DFT results

Crystal & Symmetry & Theory & Remark & Formation enthalpy [eV atom⁻¹] \\
\hline
monoclinic W3MoTe8 & Pm & PBE & doubtful: it includes the strain energy of another functional's geometry & -0.1 \\